Relaxed structures from a DFT study of the Te vacancy at the Te core of the 30° Shockley partial in CdTe (F-43m)

They can include metastable forms and reference structures, such as a clean host or a free molecule. Learned potentials proposed many of the starting structures, and made any amorphous part.

The defect in the dipole's cell (Cd288Te287, charge +3, net moment 1 μB), relaxed in r2SCAN:
575
Lattice="24.8616 -22.7179 1.0841 23.4425 22.7179 -1.3517 0 0 18.5481" pbc="T T T"
Cd 17.098 11.765 -0.561
Cd 33.173 11.838 -0.648
Te 17.133 14.618 -0.553
Te 27.876 7.078 -0.457
Cd 22.487 7.99 -0.455
Cd 30.535 8.046 -0.525
Te 22.473 10.829 -0.49
Te 30.513 10.876 -0.541
Cd 25.15 11.788 -0.484
Te 25.176 14.628 -0.455
Cd 19.825 15.551 -0.468
Cd 27.847 15.596 -0.491
Cd 27.953 4.249 -0.366
Te 19.893 18.399 -0.381
Te 27.908 18.435 -0.402
Cd 22.585 19.362 -0.357
Te 30.878 -0.504 -0.128
Cd 25.529 0.464 -0.141
Cd 33.493 0.516 -0.131
Cd 18.093 0.652 -0.105
Te 28.437 -4.265 0.072
Cd 23.093 -3.321 0.077
Cd 31.115 -3.34 0.104
Te 20.433 -4.31 0.177
Te 36.632 -4.205 0.197
Cd 36.609 -7.086 0.309
Te 17.785 -8.065 0.412
Cd 15.111 -4.054 0.521
Cd 39.343 -3.386 0.609
Cd 12.387 -7.148 0.658
Te 9.72 -8.05 0.764
Te 12.371 -4.29 0.783
Cd 7.126 -3.293 0.883
Te 39.606 -0.51 0.922
Te 47.61 -0.513 0.872
Cd 44.958 0.451 0.931
Te 7.296 -0.455 0.976
Cd 4.627 0.499 1.07
Cd 12.122 0.62 1.141
Te 4.874 3.326 1.31
Cd 7.567 4.275 1.313
Cd 39.957 4.369 1.334
Te 13.037 3.254 1.407
Te 7.647 7.114 1.408
Te 39.93 7.174 1.424
Cd 10.34 8.031 1.499
Cd 37.246 0.757 1.57
Te 37.254 3.513 1.642
Cd 34.532 8.114 1.64
Cd 13.07 11.804 1.618
Te 15.731 6.968 1.701
Te 34.528 10.931 1.664
Cd 15.808 4.109 1.797
Te 31.892 7.109 1.791
Cd 18.413 7.954 1.812
Te 18.435 10.804 1.763
Te 26.495 10.847 1.832
Cd 21.119 11.758 1.827
Cd 29.164 11.808 1.784
Te 21.159 14.606 1.849
Te 29.169 14.643 1.823
Te 21.242 3.266 1.906
Cd 31.93 4.287 1.87
Te 23.845 7.058 1.869
Cd 26.519 8.012 1.861
Cd 23.839 15.568 1.868
Cd 26.587 19.395 1.927
Te 29.298 3.289 1.962
Cd 23.922 4.224 1.952
Te 23.911 18.411 1.955
Te 26.86 -0.496 2.194
Te 34.878 -0.5 2.195
Cd 21.531 0.443 2.192
Cd 29.514 0.466 2.171
Te 18.853 -0.522 2.286
Cd 24.399 -18.458 2.448
Te 24.4 -4.266 2.414
Te 32.507 -4.254 2.434
Cd 27.074 -3.328 2.381
Te 21.722 -19.439 2.527
Te 24.475 -15.624 2.538
Cd 27.152 -14.662 2.494
Te 27.184 -11.823 2.526
Cd 29.864 -10.879 2.524
Te 29.863 -8.034 2.489
Cd 24.475 -7.105 2.503
Cd 32.545 -7.11 2.531
Cd 19.087 -3.368 2.459
Cd 35.2 -3.367 2.481
Cd 19.177 -14.631 2.646
Te 35.242 -11.836 2.587
Cd 21.834 -10.882 2.598
Te 21.8 -8.047 2.596
Te 37.954 -8.049 2.643
Te 19.151 -11.807 2.712
Cd 16.482 -7.225 2.789
Cd 40.653 -7.156 2.847
Cd 13.768 -10.881 2.874
Te 13.771 -8.054 2.947
Te 16.478 -4.391 2.873
Te 40.71 -4.293 2.927
Cd 43.424 -3.376 3.023
Cd 8.389 -7.114 3.099
Te 8.418 -4.281 3.189
Cd 11.073 -3.316 3.165
Te 43.607 -0.528 3.238
Cd 40.995 0.505 3.247
Te 3.32 -0.481 3.399
Te 11.07 -0.494 3.425
Cd 8.447 0.525 3.372
Cd 0.654 0.465 3.458
Te 8.902 3.331 3.637
Te 41.187 3.31 3.635
Cd 11.635 4.207 3.728
Te 11.686 7.057 3.815
Cd 38.588 8.102 3.757
Te 35.9 7.208 3.947
Te 14.409 10.826 3.945
Cd 35.857 4.41 3.974
Cd 14.385 7.967 4.005
Cd 33.169 11.844 3.993
Te 14.882 -0.631 4.145
Te 17.21 3.233 4.128
Te 19.805 7.049 4.133
Cd 30.532 8.043 4.113
Te 22.475 10.834 4.147
Te 30.511 10.873 4.097
Cd 17.096 11.762 4.076
Te 17.132 14.617 4.083
Te 33.283 3.319 4.193
Cd 19.888 4.214 4.219
Te 27.873 7.075 4.181
Cd 22.489 7.996 4.183
Cd 25.152 11.789 4.153
Te 25.173 14.628 4.184
Cd 19.825 15.549 4.168
Cd 27.843 15.594 4.151
Te 27.901 18.432 4.239
Te 25.282 3.285 4.286
Cd 27.944 4.245 4.272
Te 19.892 18.398 4.255
Cd 22.584 19.364 4.278
Te 22.838 -0.495 4.533
Te 30.878 -0.506 4.497
Cd 25.504 0.461 4.499
Cd 33.492 0.515 4.5
Cd 17.392 0.422 4.616
Cd 28.396 -18.443 4.718
Te 28.438 -4.268 4.704
Cd 23.049 -3.326 4.728
Cd 31.115 -3.342 4.738
Te 25.717 -19.419 4.758
Te 28.487 -15.606 4.806
Cd 31.17 -14.658 4.814
Te 31.215 -11.812 4.842
Cd 25.843 -10.885 4.845
Te 25.824 -8.046 4.818
Cd 28.501 -7.11 4.802
Te 20.377 -4.261 4.83
Te 36.634 -4.205 4.835
Cd 20.432 -18.454 4.851
Te 20.476 -15.626 4.949
Cd 23.155 -14.669 4.863
Te 23.167 -11.834 4.906
Cd 33.901 -10.875 4.898
Te 33.921 -8.019 4.858
Cd 20.455 -7.098 4.913
Cd 36.61 -7.086 4.946
Cd 17.814 -10.903 5.055
Te 17.798 -8.074 5.12
Cd 15.013 -3.222 5.12
Te 15.124 -11.797 5.181
Cd 39.345 -3.385 5.247
Cd 12.413 -7.146 5.282
Te 9.733 -8.048 5.4
Te 12.414 -4.319 5.411
Cd 7.124 -3.309 5.53
Te 47.612 -0.51 5.5
Te 39.608 -0.51 5.561
Cd 12.806 0.475 5.637
Cd 44.96 0.455 5.563
Te 7.241 -0.47 5.714
Cd 4.588 0.501 5.757
Te 4.864 3.329 5.952
Cd 7.557 4.282 5.959
Cd 39.955 4.363 5.971
Te 13.024 3.288 6.058
Te 7.645 7.121 6.052
Te 39.929 7.167 6.06
Cd 10.34 8.036 6.124
Cd 37.244 0.752 6.207
Te 37.252 3.507 6.279
Te 15.743 7.017 6.34
Cd 34.534 8.116 6.276
Te 34.533 10.933 6.299
Cd 13.072 11.806 6.252
Cd 15.743 4.164 6.363
Te 31.894 7.11 6.427
Cd 18.432 7.966 6.444
Te 18.441 10.816 6.4
Cd 29.168 11.82 6.42
Cd 31.933 4.287 6.505
Te 23.848 7.062 6.506
Cd 26.52 8.019 6.498
Te 26.5 10.854 6.47
Cd 21.124 11.765 6.464
Te 21.158 14.61 6.487
Te 29.186 14.656 6.458
Cd 23.838 15.568 6.506
Te 21.252 3.281 6.559
Te 29.302 3.29 6.595
Cd 23.931 4.227 6.6
Te 23.903 18.41 6.592
Cd 26.579 19.386 6.566
Te 26.879 -0.5 6.809
Te 34.873 -0.501 6.83
Cd 21.455 0.46 6.829
Cd 29.529 0.468 6.8
Te 18.785 -0.503 6.916
Te 24.404 -4.274 7.039
Cd 27.074 -3.331 7.012
Cd 24.398 -18.458 7.081
Cd 27.153 -14.662 7.129
Te 29.861 -8.035 7.125
Cd 24.482 -7.111 7.137
Te 32.505 -4.255 7.07
Cd 35.198 -3.368 7.117
Cd 19.015 -3.33 7.147
Te 21.719 -19.435 7.162
Te 24.475 -15.623 7.174
Te 27.183 -11.822 7.162
Te 35.243 -11.831 7.22
Cd 21.84 -10.882 7.228
Cd 29.864 -10.881 7.157
Te 21.808 -8.049 7.216
Cd 32.544 -7.111 7.167
Cd 19.184 -14.66 7.283
Te 19.169 -11.84 7.347
Te 37.956 -8.046 7.279
Cd 16.404 -7.069 7.399
Te 16.344 -4.23 7.408
Cd 13.776 -10.879 7.514
Cd 40.656 -7.154 7.483
Te 13.755 -8.053 7.592
Te 40.713 -4.291 7.564
Cd 8.409 -7.088 7.729
Cd 43.427 -3.373 7.66
Cd 11.132 -3.31 7.746
Te 8.457 -4.255 7.831
Te 11.346 -0.47 7.883
Te 43.614 -0.525 7.875
Cd 41.001 0.505 7.886
Cd 8.68 0.513 7.969
Te 3.274 -0.49 8.059
Cd 0.618 0.471 8.104
Te 8.921 3.336 8.27
Te 41.189 3.31 8.274
Cd 11.63 4.253 8.353
Cd 38.588 8.094 8.392
Te 11.688 7.095 8.451
Cd 35.855 4.407 8.611
Te 35.899 7.205 8.584
Cd 14.39 7.988 8.644
Te 14.411 10.844 8.586
Cd 33.172 11.843 8.625
Te 17.164 3.228 8.719
Cd 30.537 8.047 8.748
Te 30.513 10.876 8.732
Cd 17.101 11.771 8.713
Te 17.135 14.625 8.721
Te 33.281 3.318 8.831
Te 19.801 7.04 8.772
Te 27.879 7.08 8.816
Cd 22.484 7.991 8.819
Te 22.476 10.832 8.784
Cd 25.152 11.791 8.789
Te 25.178 14.631 8.819
Cd 19.827 15.555 8.807
Cd 27.85 15.599 8.782
Te 25.302 3.287 8.923
Cd 19.85 4.199 8.852
Cd 27.959 4.25 8.908
Te 19.895 18.402 8.894
Te 27.908 18.438 8.873
Cd 22.588 19.364 8.92
Te 22.883 -0.5 9.11
Te 30.878 -0.506 9.134
Cd 25.538 0.462 9.112
Cd 33.492 0.513 9.137
Te 28.436 -4.268 9.339
Cd 23.048 -3.329 9.345
Cd 17.488 0.447 9.261
Te 25.71 -19.415 9.396
Cd 28.39 -18.44 9.357
Te 28.485 -15.602 9.445
Cd 28.502 -7.111 9.44
Te 20.388 -4.289 9.439
Cd 31.113 -3.342 9.374
Cd 20.435 -18.457 9.493
Cd 23.157 -14.669 9.5
Cd 31.167 -14.648 9.454
Te 23.166 -11.833 9.543
Te 31.215 -11.805 9.479
Cd 25.844 -10.888 9.484
Cd 33.903 -10.875 9.534
Te 25.825 -8.048 9.456
Te 33.921 -8.018 9.494
Cd 20.455 -7.122 9.534
Te 36.633 -4.204 9.471
Te 20.479 -15.629 9.596
Cd 36.61 -7.085 9.583
Cd 17.811 -10.903 9.656
Te 17.788 -8.077 9.662
Te 15.125 -11.806 9.818
Cd 15.082 -3.42 9.828
Cd 12.403 -7.135 9.924
Cd 39.344 -3.385 9.883
Te 9.729 -8.049 10.037
Te 12.409 -4.311 10.048
Cd 7.129 -3.292 10.155
Te 39.605 -0.509 10.196
Te 47.612 -0.511 10.157
Cd 44.959 0.452 10.209
Te 15.083 -0.644 10.316
Te 7.297 -0.453 10.266
Cd 12.506 0.506 10.293
Cd 4.632 0.498 10.356
Te 4.867 3.328 10.584
Cd 7.556 4.283 10.584
Cd 39.956 4.366 10.609
Te 12.988 3.294 10.682
Te 7.646 7.122 10.686
Te 39.929 7.171 10.7
Cd 37.243 0.755 10.844
Cd 10.339 8.045 10.765
Te 37.253 3.51 10.917
Cd 34.531 8.108 10.912
Te 34.523 10.924 10.936
Cd 13.071 11.811 10.894
Cd 15.73 4.136 10.976
Te 15.736 7 10.973
Te 18.441 10.815 11.036
Cd 31.933 4.286 11.144
Te 23.858 7.075 11.141
Te 31.891 7.108 11.065
Cd 18.421 7.964 11.075
Cd 26.531 8.025 11.133
Te 26.503 10.859 11.106
Cd 21.125 11.766 11.099
Cd 29.171 11.819 11.055
Te 21.164 14.612 11.123
Te 29.181 14.653 11.096
Cd 23.845 15.573 11.141
Te 21.275 3.286 11.179
Te 29.303 3.29 11.237
Cd 23.946 4.244 11.227
Te 23.918 18.416 11.23
Cd 26.595 19.398 11.204
Te 26.877 -0.496 11.449
Cd 21.635 0.477 11.446
Cd 29.529 0.466 11.438
Te 19.009 -0.525 11.501
Te 34.873 -0.501 11.468
Cd 27.072 -3.328 11.646
Cd 24.401 -18.458 11.724
Te 24.401 -4.272 11.667
Te 32.505 -4.254 11.706
Te 21.722 -19.437 11.803
Te 24.476 -15.623 11.812
Cd 27.155 -14.663 11.77
Te 27.185 -11.823 11.801
Cd 29.866 -10.881 11.799
Te 21.801 -8.052 11.849
Te 29.862 -8.034 11.763
Cd 24.475 -7.109 11.77
Cd 32.545 -7.111 11.805
Cd 35.198 -3.367 11.754
Cd 19.065 -3.348 11.767
Cd 19.178 -14.638 11.917
Te 35.241 -11.823 11.862
Cd 21.833 -10.885 11.864
Te 37.955 -8.041 11.919
Te 19.152 -11.816 11.977
Cd 16.465 -7.263 12.025
Cd 13.764 -10.897 12.147
Cd 40.654 -7.152 12.121
Te 16.478 -4.45 12.052
Te 13.76 -8.075 12.22
Te 40.71 -4.29 12.202
Cd 43.425 -3.374 12.298
Cd 8.401 -7.097 12.361
Cd 11.098 -3.295 12.362
Te 8.438 -4.265 12.461
Te 43.605 -0.527 12.514
Cd 40.993 0.506 12.523
Te 11.156 -0.463 12.579
Cd 8.524 0.532 12.624
Te 3.334 -0.479 12.69
Cd 0.666 0.466 12.74
Te 8.897 3.343 12.91
Te 41.187 3.31 12.911
Cd 11.612 4.251 12.976
Cd 38.587 8.098 13.033
Te 11.683 7.091 13.093
Cd 35.858 4.408 13.249
Te 35.899 7.206 13.222
Te 14.411 10.835 13.223
Te 17.214 3.262 13.326
Cd 14.389 7.977 13.275
Cd 17.099 11.768 13.348
Cd 33.172 11.846 13.264
Te 19.813 7.06 13.402
Cd 30.538 8.049 13.388
Te 22.48 10.842 13.421
Te 30.514 10.879 13.371
Cd 25.158 11.795 13.427
Te 17.134 14.622 13.357
Cd 19.828 15.552 13.441
Cd 27.851 15.601 13.421
Te 33.284 3.319 13.469
Cd 19.9 4.227 13.473
Cd 27.956 4.254 13.547
Te 27.879 7.083 13.456
Cd 22.498 8.005 13.454
Te 25.18 14.634 13.458
Te 19.895 18.4 13.529
Te 27.916 18.439 13.514
Te 25.297 3.291 13.562
Cd 22.587 19.365 13.552
Te 15.057 -0.652 13.727
Cd 17.622 0.485 13.732
Te 22.925 -0.504 13.783
Te 30.876 -0.504 13.774
Cd 25.575 0.472 13.773
Cd 33.491 0.514 13.775
Te 25.72 -19.417 14.035
Cd 28.401 -18.445 13.997
Te 28.437 -4.265 13.972
Cd 23.076 -3.336 13.991
Cd 31.115 -3.34 14.01
Cd 20.432 -18.453 14.127
Te 28.488 -15.607 14.084
Cd 23.155 -14.67 14.136
Cd 31.173 -14.659 14.095
Te 31.215 -11.813 14.12
Cd 25.842 -10.885 14.118
Te 25.822 -8.045 14.09
Te 33.919 -8.017 14.134
Cd 28.5 -7.109 14.075
Te 20.412 -4.292 14.088
Te 36.631 -4.203 14.11
Te 20.475 -15.624 14.226
Te 23.165 -11.835 14.176
Cd 33.9 -10.874 14.176
Cd 20.47 -7.127 14.177
Cd 36.608 -7.084 14.223
Cd 17.818 -10.927 14.324
Cd 15.061 -3.406 14.268
Te 17.809 -8.099 14.359
Te 15.122 -11.8 14.459
Cd 12.413 -7.147 14.546
Cd 39.343 -3.385 14.522
Te 12.416 -4.313 14.645
Te 9.734 -8.044 14.67
Cd 7.14 -3.303 14.794
Te 39.604 -0.509 14.836
Te 47.612 -0.51 14.774
Cd 12.691 0.523 14.793
Cd 44.96 0.457 14.837
Te 7.31 -0.465 14.977
Cd 4.643 0.494 15.033
Te 4.874 3.326 15.231
Cd 7.566 4.274 15.24
Cd 39.955 4.364 15.246
Te 13.016 3.296 15.301
Te 7.647 7.113 15.334
Te 39.929 7.168 15.337
Cd 10.338 8.038 15.409
Cd 37.241 0.753 15.485
Cd 34.537 8.121 15.549
Cd 13.072 11.804 15.531
Te 37.252 3.508 15.556
Cd 15.746 4.143 15.56
Te 15.746 6.997 15.609
Te 34.536 10.939 15.572
Te 31.897 7.114 15.703
Cd 18.43 7.966 15.707
Te 18.439 10.815 15.673
Te 26.502 10.857 15.745
Cd 21.124 11.764 15.737
Cd 29.17 11.822 15.694
Te 29.189 14.659 15.733
Te 21.25 3.275 15.826
Cd 31.936 4.291 15.78
Te 23.849 7.065 15.78
Cd 26.523 8.021 15.772
Te 21.159 14.61 15.761
Cd 23.839 15.568 15.779
Cd 26.583 19.385 15.838
Te 29.306 3.293 15.872
Cd 23.932 4.231 15.868
Te 23.907 18.41 15.865
Te 18.906 -0.549 16.083
Te 26.889 -0.496 16.109
Te 34.87 -0.5 16.107
Cd 21.572 0.457 16.062
Cd 29.539 0.471 16.085
Te 24.42 -4.275 16.313
Te 32.502 -4.253 16.344
Cd 27.089 -3.329 16.287
Te 21.721 -19.433 16.437
Cd 24.4 -18.456 16.357
Te 24.473 -15.621 16.449
Cd 27.152 -14.661 16.403
Te 27.181 -11.82 16.437
Cd 29.861 -10.878 16.433
Te 29.858 -8.032 16.4
Cd 24.487 -7.113 16.414
Cd 32.541 -7.11 16.443
Cd 19.112 -3.379 16.423
Cd 35.196 -3.366 16.392
Te 35.242 -11.83 16.502
Cd 21.843 -10.892 16.503
Te 21.814 -8.059 16.492
Cd 19.183 -14.658 16.561
Te 19.167 -11.837 16.629
Te 37.956 -8.047 16.556
Cd 16.443 -7.134 16.643
Te 16.411 -4.271 16.628
Cd 13.777 -10.867 16.788
Cd 40.655 -7.155 16.758
Te 40.712 -4.292 16.838
Te 13.761 -8.034 16.868
Cd 43.426 -3.374 16.933
Cd 8.41 -7.089 16.995
Cd 11.139 -3.331 16.976
Te 8.467 -4.251 17.105
Te 43.612 -0.526 17.147
Te 11.457 -0.486 17.187
Cd 8.74 0.481 17.25
Cd 40.999 0.505 17.159
Te 3.285 -0.49 17.317
Cd 0.627 0.471 17.372
Te 8.944 3.312 17.55
Te 41.189 3.31 17.548
Cd 11.648 4.239 17.624
Te 11.691 7.075 17.731
Cd 38.588 8.1 17.666
Cd 35.856 4.412 17.886
Te 35.899 7.21 17.859
Cd 14.393 7.968 17.915
Te 14.412 10.826 17.861
Te 17.146 3.232 17.993
Te 19.795 7.048 18.045
Te 33.283 3.32 18.107
Cd 19.864 4.222 18.118
Te 25.293 3.286 18.197
Te 22.864 -0.496 18.42
Cd 28.394 -18.442 18.632
Te 25.713 -19.416 18.67
Te 28.483 -15.604 18.718
Cd 31.164 -14.649 18.729
Te 25.824 -8.045 18.737
Cd 28.502 -7.109 18.716
Cd 20.434 -18.455 18.768
Cd 23.156 -14.667 18.776
Te 23.165 -11.832 18.823
Te 31.213 -11.806 18.754
Cd 25.842 -10.886 18.76
Cd 33.9 -10.875 18.813
Te 33.92 -8.019 18.769
Cd 20.466 -7.154 18.815
Te 20.478 -15.626 18.873
Cd 17.811 -10.897 18.941
Te 15.124 -11.797 19.092
